Crystal; Symmetry; System; Method; Remark; Result; experiment
CdBrI; -; nanosheet, biaxially strained in plane by +0.8%; PBE; doubtful; CBM depth below vacuum 4.13 eV; -
t-hafnia; -; -; WC; -; conduction-band effective mass 0.87 m0; -
LiK3Cs2O2Te; P-4m2; -; MACE-MPA-0 (machine-learned potential); -; ΔEf -1.17 eV per atom; -
GaPb4; I4/mmm; -; PBE; -; bulk modulus K 39 GPa; -
MoWN2; P3m1; under biaxial strain of +2% in the (0001) plane; PBE; -; "a-axis length 5.847 Å; lattice constant c 5.650 Å; mass density 12.22 g/cm3; mean nearest-neighbour (NN) spacing 2.170 Å; shortest N–X distance (X in the first shell) 2.151 Å; maximum first-shell N–neighbour separation r_max 2.251 Å"; -
SrSc2SnO6; R32; -; LDA; -; ΔEf -3.04 eV per atom; -
W3Mo; Fm-3m; -; RPBE; doubtful: the k-mesh, or the interpolation on it, may be too coarse; "density of states at the Fermi energy 0.535 states/eV per atom; average band velocity magnitude at EF 4.828 10⁵ m/s"; -
Ti2LaKO6; Amm2; under uniaxial strain of +2% in the [100] direction; MACE-MPA-0 (machine-learned potential); -; V/N 12.3 Å3/atom; -
Ni3CoGe4; Pm; under biaxial strain of -2.4% in the (001) plane; PET-OMat-S (machine-learned potential); -; "strain energy Es 10.52 meV atom⁻¹; average in-plane normal stress (+ tensile, − compressive) -5.074 GPa"; -
zinc-blende CdTe; F-43m; +1.5% biaxial strain in the (001) plane; HSE06@PBE; -; theoretical bandgap 1.24 eV; unstrained CdTe (zinc blende, F-43m): band gap = 1.5 eV
SnGe2SeTe2; Imm2; under biaxial strain of +2.4% in the (001) plane; PBE; -; V/N 29.3 Å3/atom; -
Sc2PBr; P4/mmm; under an applied pressure of 12 GPa; RPBE; -; "electronic density of states near the Fermi level (within about 0.2 eV) 1.123 states/eV per atom; average band velocity magnitude at EF 2.788 10⁵ m/s"; -